{"compound": "extra gallium atom in amorphous hydrogenated silicon carbide (a-SiC:H) with H content of 42%", "system": "EF at midgap", "method": "DD-PBE0 on r2SCAN geometries", "remark": "not checked against measurements; the glass is a bond-switching model; no lower charge was tried", "stable charge state q [e]": 0.00}
{"compound": "Li2AgIn", "space_group": "No. 216", "method": "r2SCAN + Boltzmann transport with electron-phonon scattering", "remark": "this method missed its lab check", "resistivity due to electron-phonon scattering at 295 K [micro-ohm cm]": 7.86, "carrier mean free path of the electrons at 295 K, as the ρλ product over the electron-phonon resistivity [nm]": 12.4}
{"compound": "gas-phase ion-pair formation e⁻ + nPrSH → CH2CH2SH⁺ (rearranged) + CH3⁻ + e⁻", "system": "parent molecule: 1-propanethiol", "method": "CCSD(T)//ωB97X-D3(BJ)", "remark": "not checked against measurements", "thermochemical onset at 0 K [eV]": 10.40}
{"compound": "α-Al2O3", "space_group": "R-3c", "system": "C on Al's site next to N on O's site, charge 0", "method": "r2SCAN meta-GGA", "Bader charge of one O atom 2.9 Å from the defect center [e]": -1.68, "mean Bader charge on 2 O atoms at 3.2 Å from the defect centre [e]": -1.67, "mean Bader charge on 2 O atoms at 3.3 Å from the defect centre [e]": -1.66, "Bader charge of one Al atom 3.5 Å from the defect center [e]": 2.52, "Bader charge of one Al atom 3.8 Å from the defect center [e]": 2.51, "Bader charge of one Al atom 4.2 Å from the defect center [e]": 2.51}
{"compound": "single W atom on free-standing 1H-MoS2 monolayer with a double O_S substitution at one S column", "method": "HSE06+rVV10 on r2SCAN+rVV10 geometries", "remark": "the same calculation in r2SCAN+rVV10 missed its lab check; a lower state that displaces an atom of the sheet isn't counted", "binding strength at the deepest site, measured from the isolated atom (positive if bound) [eV]": 4.87, "lowest-energy-site energy with respect to an adatom on the pristine monolayer [eV]": -3.03}
{"compound": "a-In–Ga–Zn–O with cation ratio In:Ga:Zn = 10:1:1", "system": "O atom (bonded to 4 In; 3.72 Å from the defect) at an O vacancy holding one H (charge +1; as H on metal; the missing O was bonded to 4 In; nearest metals In at 2.2 Å, In at 2.2 Å, In at 2.5 Å, In at 3.1 Å and Zn at 3.4 Å)", "method": "r2SCAN meta-GGA", "remark": "not checked against measurements; a learned potential made the glass; without the cell's charged background, about 0.2 eV higher per unit of positive charge; with the core hole its sign may differ", "initial-state oxygen 1s core-electron binding energy minus its mean value in the film without defects [eV]": 0.05, "O 1s binding energy shift without final-state effects, relative to the same atom in the absence of the defect [eV]": 0.08}
{"compound": "water-induced Ga–O bond scission in aqueous Ga(OH)2(H2O)-OGa(OH)2(H2O) (a molecular model of Ga2O3)", "system": "extra explicit H2O: 3, medium: pure water, reaction: hydrolysis", "method": "r2SCAN-D4/SMD//B3LYP-D4", "remark": "this method missed its lab check; includes the metal's uptake of water; the metal may hold too few waters; forms with a further bridge, which can be much lower, were left out", "relative Gibbs energy of the pre-reactive complex (25 °C, separated reactants as zero) [kJ/mol]": -17.0, "ΔG‡ (Ga–O cleavage, 25 °C, vs. separated reactants) [kJ/mol]": 14.0, "Gibbs free energy change from the separated reactants to the product complex at 25 °C [kJ/mol]": -10.5}
{"compound": "the reaction SiH2OH* → SiHOH* + H* on Si-terminated hexagonal MoSi2(10-11)", "method": "rev-vdW-DF2", "remark": "this method missed its lab check; the surface itself rearranges; no saddle was found on the path", "energy of the highest point on the proposed path relative to the adsorbed reactant [eV]": 0.22}
{"compound": "Cl on S's site in free-standing monolayer WS2 (2H) under 4% biaxial tension", "method": "rev-vdW-DF2", "stable charge state at midgap Fermi level [e]": 1}
{"compound": "H interstitial in amorphous InGaZnO4", "system": "O site avg., first neighbours = 1 In + 2 Ga + 1 Zn", "method": "r2SCAN meta-GGA", "remark": "a learned potential made the glass; not checked against measurements", "ΔE relative to the O-site average, q = +1 [eV]": 0.28}
{"compound": "amorphous SiC:H with a hydrogen content of 42 at.% (simulation cell Si40C44H60)", "system": "one CH4 molecule, bottleneck geometry for a single cell: centre to nearest atom of the empty glass 1.1 Å, shortest guest–glass separation H···H 1.73 Å", "method": "r2SCAN+rVV10", "remark": "the glass is a bond-switching model", "length of the diffusive jump over the energy barrier [angstrom]": 5.8, "maximum host-atom displacement between the endpoints of the migration step [angstrom]": 0.9, "saddle-point energy of that single hop relative to its higher-energy endpoint (lower-precision settings) [eV]": 2.31, "single-jump Ea from the more stable side (coarser settings) [eV]": 2.36}
{"compound": "decomposition of adsorbed RuCl2(CO)2 to adsorbed RuCl2(CO) and adsorbed CO on Ru(0001) with 5.9 preadsorbed N atoms per nm²", "system": "1.02 nm² of surface per periodic cell", "method": "harmonic transition-state theory on r2SCAN+rVV10//rev-vdW-DF2", "remark": "the same calculation in rev-vdW-DF2 missed its lab check on clean surfaces' barriers; the layer rearranges into a higher form than its reference, and a lower one may exist; the barrier may be too high, as the path starts above the reactants' lowest state; the saddle has no imaginary mode on a rigid slab", "log10 of the backward rate constant in site⁻¹ s⁻¹ at 300 °C and unit coverages": 0.4}